DFT results

Within r²SCAN+rVV10, an isolated slab with 8 metal-atom layers built from bulk P42/nmc HfO2 in the (110) orientation (orientation given for a 3.6 × 3.6 × 5.2 Å bulk cell, each surface carrying 2 adsorbed H2O per 26 Å²) (remark: not checked against measurements; the bare film is only metastable; it may have no barrier to the lower form; sensitive to the arrangement of H; only metastable) is found to have an ionisation energy change ΔIE from the bare film (bulk band-edge reference, two-face average) of -2.21 eV.

Within r²SCAN+rVV10, a free-standing (100) film of 6 cation layers cut from polar orthorhombic (Pca21) ZrO2 (polar axis c, with 3 H2O taken up on each face per 26 Å² cell) (remark: not checked against measurements; the bare film is only metastable; some molecules are loosely bound and turn easily; sensitive to the arrangement of H) is found to have an ionisation energy change ΔIE from the bare film (bulk band-edge reference, two-face average) of -1.23 eV.